Calculated properties

MgZn$_7$Se$_8$ (space group F$\bar{4}$3m), Mo$_\text{i}$ center, an ordered alloy by HSE => nearest-neighbour Mo–Se distance, charge state +3 2.69 Å, nearest-neighbour Mo–Zn distance, charge state +2 2.63 Å, nearest-neighbour Mo–Zn distance, charge state +1 2.61 Å, nearest-neighbour Mo–Zn distance, charge state 0 2.58 Å
InGaZnO4 (space group P2/m), Mg on Zn's site next to N on O's site, with its cations ordered, on the O site with 2 Ga + 2 Zn neighbours at a mean 1.99 Å, net spin 2 μB at charge +3 and 1 μB at charge +2, in a metastable form at charge +3 by DD-r2SCAN (remark: one charge is never the lowest (negative U); the pair isn't bound at some charges; such values missed their lab check) => relaxation energy in charge state +3, from the equilibrium geometry of charge state +2 1.47 eV, dimensionless Huang–Rhys coupling constant S for the defect relaxing in charge state +3 from its charge +2 geometry 42, 1D effective phonon energy ħΩ, charge +3, +3/+2 CCD 32 meV, relaxation energy in charge state +2, from the equilibrium geometry of charge state +3 1.63 eV, dimensionless Huang–Rhys coupling constant S for the defect relaxing in charge state +2 from its charge +3 geometry 44, 1D effective phonon energy ħΩ, charge +2, +3/+2 CCD 34 meV
amorphous In-Zn mixed oxide with a molar In-to-Zn ratio of 1:3, O atom (bonded to 4 Zn; 4.00 Å from the defect) at interstitial H (charge +1; as a hydroxyl; nearest metals Zn at 2.3 Å, Zn at 2.4 Å, In at 2.7 Å, Zn at 2.9 Å and Zn at 3.2 Å) by r²SCAN (remark: such values missed their lab check; a learned potential made the glass; includes a lasting rearrangement of the glass) => oxygen-17 quadrupolar coupling C_Q -1.76 MHz, EFG asymmetry parameter η 0.82
amorphous In-Ga-Zn oxide (In:Ga:Zn = 2:1:3), Zn atom (bonded to 4 O; 3.73 Å from the defect) at an O vacancy holding one H (charge +1; as H on metal; the missing O was bonded to 2 In, 1 Ga and 1 Zn; nearest metals Ga at 1.7 Å, In at 2.2 Å, In at 2.5 Å, Zn at 2.5 Å and Ga at 3.2 Å) by LAK on r2SCAN geometries (remark: such values missed their lab check; a learned potential made the glass) => C_Q (e²qQ/h) of ⁶⁷Zn 21.5 MHz
amorphous In-Ga mixed oxide with a molar In-to-Ga ratio of 1:1, Ga atom (bonded to 5 O; 3.35 Å from the defect) at interstitial H (charge -1; as a hydroxyl; nearest metals In at 2.5 Å, In at 2.5 Å, In at 2.6 Å, In at 2.8 Å and Ga at 3.0 Å) by r²SCAN (remark: not checked against measurements; a learned potential made the glass; metals trap two of the electrons, and in HSE06 such forms are almost never as stable as charge +1; includes a lasting rearrangement of the glass; without the cell's charged background, about 0.2 eV higher per unit of positive charge; with the core hole its sign may differ) => Ga 1s BE shift (initial state only) vs. mean Ga BE of the defect-free film -0.16 eV, initial-state contribution to the Ga 1s binding energy shift, referenced to the same atom with no defect present 0.13 eV
amorphous Si$_2$N$_2$O with NH$_2$, OH and NH surface densities of 1.7, 3.4 and 3.4 nm⁻², respectively, etch step (*NH)2(*O)SiF + HF(g) → (*NH)2SiF2 + *OH (HF breaking the Si-O back bond), at the Si that starts bonded to F at 1.59, O at 1.64, N at 1.69 and N at 1.71 Å, whose 1.64 Å bond breaks, 1.18 nm² cell by r2SCAN+rVV10 (remark: not checked against measurements; one patch of a glass that a learned potential made; one site of one small amorphous model; the surface is metastable, as it has a lower form) => adsorption energy E$_{ads}$ before reaction (negative = exothermic) -0.99 eV
O at an interstitial site in amorphous In-Ga-Zn oxide (In:Ga:Zn = 3:1:1 at. ratio), at a site where it rests at charge 0 as a peroxide ion, with O bonded to Zn at 2.00 Å, In at 2.19 Å, In at 2.21 Å, and O bonded to In at 2.33 Å, In at 2.42 Å, Zn at 2.50 Å, In at 2.55 Å by HISS (remark: a learned potential made the glass; not checked against measurements, and a related check on crystals missed; a single hole may be bound too weakly; one site in one model; includes a lasting rearrangement of the glass) => (−1/−2) CTL below the CBM 1.32 eV, (−1/−2) CTL above the VBM 1.69 eV
amorphous oxide with a metal composition of In:Ga:Zn = 2:3:1, metal atom (of those within 4 Å) whose 1s level changes most at interstitial H (charge +1) by HSE06 ΔSCF on r2SCAN geometries (remark: not checked against measurements; a learned potential made the glass; some sites aren't minima in HSE06; some sites include a lasting rearrangement of the glass) => 1σ of the In 3d CLS (N = 12 sites with In as that atom) 0.21 eV
gaseous [NbCl5]2, name: niobium pentachloride dimer by G0W0@ωB97X-D3(BJ)//ωB97X-D3(BJ) (remark: not checked against measurements) => ionization energy of occupied level 13, counted from the highest, degenerate levels grouped 14.9 eV, ionization energy of occupied level 14, counted from the highest, degenerate levels grouped 15.0 eV, ionization energy of occupied level 15, counted from the highest, degenerate levels grouped 24.8 eV, ionization energy of occupied level 16, counted from the highest, degenerate levels grouped 25.4 eV, ionization energy of occupied level 17, counted from the highest, degenerate levels grouped 26.0 eV
thermal atomic layer deposition of W on W(110) from WF6 and (CH3)2NNH2, with WF6 dosed first, doses: 10 Pa for 2 s then 100 Pa for 10 s, with 5 s purges by a mean-field microkinetic model on rev-vdW-DF2 (worse than guessing on published processes) (remark: this model missed its lab check; saturation is unsure, as dense layers rebuild the surface; no growth of W, with solid C favoured; that may be false, as this functional puts deposition too far uphill) => net per-cycle W growth at 100 °C 0.00 atoms/nm², net per-cycle W growth at 200 °C 0.00 atoms/nm², net per-cycle W growth at 300 °C 0.00 atoms/nm², net per-cycle W growth at 400 °C 0.00 atoms/nm²
*CH$_2$C(O)CHC(CH$_2$)O + *O → *CH$_2$C(O)CHC(CH)O + *OH on Rh(100) by RPBE//rev-vdW-DF2 => activation barrier with respect to the separately adsorbed reactants 1.29 eV
initially clean GaN(10$\bar{1}$0) with 3.0 nm⁻² of N replaced, each by 3 Br, reaction N(surface) + 3 HBr(g) → 3 Br(surface) + NH3(g), 0.99 nm² cell by rev-vdW-DF2//r2SCAN+rVV10 (remark: not checked against measurements; a rebuilt layer, which a real surface needn't reach) => mean energy change of the reaction on going from zero to this coverage -3.63 eV, mean energy of reaction for raising the coverage from 2.0 per nm² to this value -2.66 eV
β-Si3N4(0001) with 6.0 NH2 and 6.0 NH per nm², then modified (NH2 replaced by Br: 0.7 per nm²), recoil ejection of Br from the surface, kick along the outward normal to the Br atom, which has 1 Br-Si bond to the surface and lies 0.28 Å below the highest atom, 1.50 nm² cell at 0 K by r2SCAN molecular dynamics (remark: not checked against measurements) => est. post-escape outward K.E. of Br (recoil energy 6.397 eV) 0.62 eV
vitreous ZnSnO$_3$, one H2O molecule by transition-state theory on rev-vdW-DF2 on r2SCAN+rVV10 geometries (remark: not checked against measurements; a learned potential made the glass; may hold only below about 10^5 Pa; for the intact gas, which may also react with the glass; may be too low, as a cell with no path isn't counted; uncertain by an order of magnitude or more; a real film may be far more permeable) => log10 molar permeability in mol/(m s Pa), 25 °C, dilute gas, median of one model cell -64.3
unsaturated Ga bond with As_2O back-bonds near the interface of Al$_2$O$_3$ on cation-terminated In$_{0.5}$Ga$_{0.5}$As(001), 0.5 Å into the In0.5Ga0.5As from interface 2, the lower cation-terminated (001) face of In0.5Ga0.5As against Al2O3, total charge -1, reaction: Ga-H → bare Ga + H in a nearby bond by HSE (remark: one path at one site in one model; the bonds that change differ from those named; not checked against measurements) => forward energy barrier 1.35 eV, reverse barrier 0.47 eV, reaction energy 0.88 eV
rhodium aluminide (space group Pm$\bar{3}$m), vacancy-assisted zirconium migration, on Rh's site, paired with a vacancy of Rh by r²SCAN (remark: not checked against measurements; an upper bound; activation energies built on it missed their lab check) => barrier to long-range 3D migration 3.85 eV, highest saddle-point energy for solute jumps, relative to the most stable solute–vacancy pair 2.00 eV
hydroxylated ($\bar{1}$11) facet of m-HfO$_2$ bearing 2.3 terminal and 2.3 bridging OH groups plus 2.3 adsorbed H$_2$O per nm², surface Hf atom (bonded to 6 O and H; 2.0 Å below the adsorbate-free surface's top heavy atom) beside the adsorbed product of the step O-H* + SiH3(NiPr2) → O-SiH3* + HNiPr2, coverage 0.76 per nm² by HSE06 ΔSCF on r2SCAN+rVV10 geometries (remark: its lab check passed, but had no case like this; the product may have lower forms; less sure for a transition metal in a compound) => hafnium 4f7/2 core-electron binding energy shift (ΔCEBE) from the same level in the substrate 0.28 eV
niobium mononitride (space group P$\bar{6}$m2), Rh$_\text{i}$ center by RPBE on r2SCAN geometries (remark: not checked against measurements) => heat of solution of Rh from bulk rhodium 9.56 eV
gaseous NbCl5(PMe3), name: pentachloro(trimethylphosphine)niobium by binary-encounter-Bethe (BEB) theory on G0W0 levels//ωB97X-D3(BJ) (remark: not checked against measurements) => rate coefficient for ionization by electron impact (Maxwell–Boltzmann distribution, k_BT_e = 2 eV) 8.1e-16 m³/s, rate coefficient for ionization by electron impact (Maxwell–Boltzmann distribution, k_BT_e = 3 eV) 7.3e-15 m³/s, rate coefficient for ionization by electron impact (Maxwell–Boltzmann distribution, k_BT_e = 5 eV) 5e-14 m³/s, rate coefficient for ionization by electron impact (Maxwell–Boltzmann distribution, k_BT_e = 10 eV) 2.6e-13 m³/s
co-substituted layered hexagonal Al$_{0.67}$Sc$_{0.33}$N (no buckling allowed) with Zn at a cation fraction of 8.33% and O at an anion fraction of 8.33%, stress-free, one quasi-random Al28Sc16Zn4N44O4 cell by r2SCAN+rVV10 => Bader charge of Al (average) 2.51 e, Bader charge of Sc (average) 1.90 e, Bader charge of Zn (average) 1.14 e, Bader charge of N (average) -2.25 e, Bader charge of O (average) -1.49 e
sapphire (aluminium oxide), Te$_\text{O}$ center, net spin 1 μB at charge +3 and 0 μB at charge +2, in a metastable form at charge +2 by HISS (remark: one charge is never the lowest (negative U); such barriers missed their lab check, and real ones can be far lower) => Marcus barrier for electron capture in charge state +3 1.94 eV, Marcus-theory energy barrier to hole capture, initial charge +2 0.97 eV
(001) surface of anatase TiO$_2$, initially clean, following adsorption of 0.8 HCl nm⁻², 1.28 nm² cell by r2SCAN+rVV10 (remark: a rebuilt layer, which a real surface needn't reach; from a provisional projection; the starting surface has a lower form) => ⟨ICOHP⟩ of intact Ti–O back bonds, before modification, surface Ti sites taking up 1 added Cl -5.12 eV, final-state average ICOHP of the unbroken back bonds to O of surface Ti atoms having 1 added Cl neighbours -4.88 eV
InAl$_3$P$_4$ (space group P$\bar{4}$3m), Sb$_\text{P}$ center, an ordered alloy by HSE (remark: a charge may not be stable; the host's gap may be too narrow) => (+1/0) CTL above the VBM 0.06 eV, (+1/0) CTL below the CBM 2.34 eV
monoclinic ZrO2 (space group P21/c), C on O's site next to Sc on Zr's site, charge 0, spin 1/2, on the O site with 3 Zr at a mean 2.09 Å, about C1 symmetry, nucleus: Zr with 6 O at 2.11 to 2.29 Å and 1 C at 2.22 Å, 2.22 Å from the atom with the most spin by r2SCAN on HSE06 geometries (remark: this charge is never the stable one; the isotropic part is numerically unsure by about 3 MHz; the isotropic part lacks core polarization; in a test radical the isotropic part was over 25% off the all-electron value) => isotropic component of the ⁹¹Zr hyperfine tensor -20.0 MHz
gas-phase dissociative electron attachment e⁻ + ScEt2(NH2) → ScEt(NH2)⁻ + C2H5 by B2GP-PLYP-D3(BJ)//ωB97X-D3(BJ) (remark: not checked against measurements) => 0 K thermochemical threshold energy 2.13 eV
diamond cubic elemental silicon (space group Fd$\bar{3}$m), Sn$_\text{Si}$–Co$_\text{i}$ pair, charge +1, spin 1, about C2v symmetry, nucleus: Sn with 4 Si at 2.52 to 2.57 Å and 1 Co at 2.85 Å, part of the defect, 2.85 Å from the atom with the most spin by HSE (remark: rough, as it's sensitive to the k-mesh; the isotropic part lacks core polarization) => a$_{iso}$(¹¹⁹Sn) -40.0 MHz, ¹¹⁹Sn dipolar hyperfine coupling T (A∥ = a$_{iso}$ + 2T) -3.32 MHz
an O vacancy with added H and F near the interface of SiO2 on Si0.75Ge0.25(001) strained to Si, 0.3 Å into the Si0.75Ge0.25 from interface 1 by HSE (remark: one site in one model) => net spin magnetic moment in charge state +1 1 Bohr magnetons, largest local magnetic moment by Hirshfeld analysis, on Ge, charge state +1 0.35 Bohr magnetons
reaction Al(CH3)2Cl* → Al(CH3)2* + Cl* on Al-terminated RuAl(100) precovered with 1.9 dmbd per nm², 1.61 nm² cell, dmbd: 2,3-dimethylbutadiene by harmonic transition-state theory on rev-vdW-DF2 (remark: this method missed its lab check on clean surfaces' barriers; the barrier may be too high, as the path starts above the reactants' lowest state; the saddle has no imaginary mode on a rigid slab; may be too fast, as any rise to the separated fragments isn't counted) => log10(k$_1$/s⁻¹), forward step, T = 200 °C 4.9, log10(k$_1$/s⁻¹), forward step, T = 300 °C 6.4, log10(k$_1$/s⁻¹), forward step, T = 400 °C 7.4, common logarithm of the reaction probability per surface collision from the gas phase at 300 °C, layer blocking not included -0.2
the gas-phase ligand exchange HfH(CH3O)3 + BH3 → HfH2(CH3O)2 + BH2OCH3 by r2SCAN-D4//ωB97X-D3(BJ) (remark: not checked against measurements) => ΔH$_{rxn}$ at 298 K 30.2 kJ mol⁻¹
reaction HI* → H* + I* on Si-terminated MnP-type RhSi(011) (axes b < a < c) precovered with 8.8 I per nm², 1.58 nm² cell by harmonic transition-state theory on RPBE//rev-vdW-DF2 (remark: the barrier may be too high, as the path starts above the reactants' lowest state; the barrier may be too low, as DFT didn't follow the whole path) => common logarithm of the reaction probability per surface collision from the gas phase at 300 °C, layer blocking not included -16.5
CCHCHO adsorbed on Pt(111) by RPBE//rev-vdW-DF2 (remark: the same calculation in rev-vdW-DF2 missed its lab check) => ΔE$_{form}$ with CH$_4$, H$_2$O and H$_2$ gases as the energy reference 5.01 eV
gas-phase dissociative electron attachment e⁻ + Mo(vtms)(CO)5 → Mo(vtms)(CO)4⁻ + CO, vtms: vinyltrimethylsilane by PBE0-D3(BJ)//ωB97X-D3(BJ) (remark: not checked against measurements) => 0 K thermochemical threshold energy -0.30 eV